Simulation summary

Q: What does PET-OMat-S (machine-learned potential) give for tetragonal Pb2Mn2Ba (I4/mmm, #139)?
A: The formation energy is 0.0 eV/atom.